Cs2RbTlPd2S4 [Cm] by HSEsol => highest zone-centre vibration of the computed cell 340.6 cm⁻¹, energy of mixing from CsRbPdS2 and CsTlPdS2 in the Imm2 structure -1.870 meV/atom